DFT results

formula, space group, method, remark, result
ScIn3Al3N7, Cm, MACE-MPA-0 (machine-learned potential), -, shear modulus (Hill average) 58.78 GPa; Young's modulus (Hill average) 154.1 GPa; highest zone-centre vibration of the computed cell 708.9 cm⁻¹; Poisson's ratio (Hill average) 0.311; longitudinal speed of sound in a polycrystal 6.479 km/s; transverse speed of sound in a polycrystal 3.393 km/s
ordered Cs₀.₅K₁.₅ScInO₄, C2/m, SevenNet-l3i5 (machine-learned potential), -, shear modulus (Hill average) 43.20 GPa; Young's modulus (Hill average) 110.6 GPa; highest zone-centre vibration of the computed cell 507.6 cm⁻¹; energy of mixing from K2ScInO4 and Cs2ScInO4 in the P2/m structure 19.38 meV/atom; Poisson's ratio (Hill average) 0.280; longitudinal speed of sound in a polycrystal 5.475 km/s
Ba₂Cu₃AgO₄, C2/m, SevenNet-0 (machine-learned potential), -, shear modulus (Hill average) 21.90 GPa; Young's modulus (Hill average) 58.78 GPa; highest zone-centre vibration of the computed cell 571.1 cm⁻¹; energy of mixing from BaAg2O2 and BaCu2O2 in the I41/amd structure 4.163 meV/atom; Poisson's ratio (Hill average) 0.342; longitudinal speed of sound in a polycrystal 3.908 km/s
AgHg3SbO6, R-3c, DFT-r2SCAN, -, shear modulus (Hill average) 25.23 GPa; Young's modulus (Hill average) 65.86 GPa; elastic constant C11 88.03 GPa; elastic constant C12 38.27 GPa; elastic constant C13 35.33 GPa; elastic constant C33 115.8 GPa
RuOs₃Te₄Se₄, C2/m, PET-MAD-S 1.6 (machine-learned potential), -, shear modulus (Hill average) 80.48 GPa; Young's modulus (Hill average) 195.1 GPa; highest zone-centre vibration of the computed cell 262.0 cm⁻¹; energy of mixing from OsTeSe and RuTeSe in the P2/m structure 0.778 meV/atom; Poisson's ratio (Hill average) 0.212; longitudinal speed of sound in a polycrystal 4.747 km/s
Sr₂CaSe₃, Cmcm, MACE-MPA-0 (machine-learned potential), -, shear modulus (Hill average) 25.14 GPa; Young's modulus (Hill average) 62.59 GPa; highest zone-centre vibration of the computed cell 208.8 cm⁻¹; energy of mixing from CaSe and SrSe in the P63/mmc structure 8.901 meV/atom; Poisson's ratio (Hill average) 0.245; longitudinal speed of sound in a polycrystal 4.218 km/s
Rb₂PdCl₃I, Amm2, PET-MAD-S 1.6+D3(BJ) (machine-learned potential), -, shear modulus (Hill average) 8.65 GPa; Young's modulus (Hill average) 21.53 GPa; Poisson's ratio (Hill average) 0.244; longitudinal speed of sound in a polycrystal 2.661 km/s; transverse speed of sound in a polycrystal 1.547 km/s; elastic Debye temperature 158.5 K
La₄Sn₂O, I4/mmm, MACE-MPA-0 (machine-learned potential), -, shear modulus (Hill average) 26.31 GPa; Young's modulus (Hill average) 67.53 GPa; elastic constant C11 96.41 GPa; elastic constant C12 36.78 GPa; elastic constant C13 30.31 GPa; elastic constant C33 82.15 GPa
MgCu₂SiTe₄, Pmn2₁, MACE-MPA-0 (machine-learned potential), -, shear modulus (Hill average) 16.89 GPa; Young's modulus (Hill average) 45.10 GPa; highest zone-centre vibration of the computed cell 323.5 cm⁻¹; Poisson's ratio (Hill average) 0.335; longitudinal speed of sound in a polycrystal 3.692 km/s; transverse speed of sound in a polycrystal 1.840 km/s
Ti2CoIrAs2, P-4m2, DFT-PBEsol, -, shear modulus (Hill average) 79.56 GPa; Young's modulus (Hill average) 208.3 GPa; energy of mixing from TiIrAs and TiCoAs in the F-43m structure 24.20 meV/atom; Poisson's ratio (Hill average) 0.309; longitudinal speed of sound in a polycrystal 5.707 km/s; transverse speed of sound in a polycrystal 3.001 km/s
La₃FeAl₃Si₂, P6̄2m, PET-OMat-S (machine-learned potential), -, shear modulus (Hill average) 54.27 GPa; Young's modulus (Hill average) 131.6 GPa; elastic constant C11 122.4 GPa; elastic constant C12 34.80 GPa; elastic constant C13 56.10 GPa; elastic constant C33 159.9 GPa
ordered In₀.₅Ga₀.₂₅Al₀.₂₅P₀.₅As₀.₅, C2, DFT-r2SCAN, -, shear modulus (Hill average) 40.11 GPa; Young's modulus (Hill average) 101.5 GPa; energy of mixing from Ga3AlP2As2 and In3AlP2As2 in the Fmm2 structure 3.238 meV/atom; Poisson's ratio (Hill average) 0.265; Vickers hardness (empirical estimate) 6.056 GPa; longitudinal speed of sound in a polycrystal 5.202 km/s
Sc4Al3N7, R3m, DFT-PBEsol, -, shear modulus (Hill average) 162.5 GPa; Young's modulus (Hill average) 394.2 GPa; elastic constant C11 460.5 GPa; elastic constant C12 126.9 GPa
ordered BaYSb₀.₂₅As₀.₇₅, Amm2, MACE-MPA-0 (machine-learned potential), -, shear modulus (Hill average) 16.72 GPa; Young's modulus (Hill average) 41.11 GPa; highest zone-centre vibration of the computed cell 145.3 cm⁻¹; energy of mixing from BaYAs and BaYSb in the I4/mmm structure 4.733 meV/atom; Poisson's ratio (Hill average) 0.230; longitudinal speed of sound in a polycrystal 3.022 km/s
Ra₂NaAg₃Si₂S₈, P2, PET-MAD-S 1.6 (machine-learned potential), -, shear modulus (Hill average) 15.20 GPa; Young's modulus (Hill average) 41.01 GPa; highest zone-centre vibration of the computed cell 510.2 cm⁻¹; Poisson's ratio (Hill average) 0.349; longitudinal speed of sound in a polycrystal 3.737 km/s; transverse speed of sound in a polycrystal 1.800 km/s
NiPd₃Ti₄, Cm, EAM (force field), doubtful, shear modulus (Hill average) 35.25 GPa; Young's modulus (Hill average) 96.99 GPa; highest zone-centre vibration of the computed cell 287.4 cm⁻¹; Poisson's ratio (Hill average) 0.376; longitudinal speed of sound in a polycrystal 4.916 km/s; transverse speed of sound in a polycrystal 2.194 km/s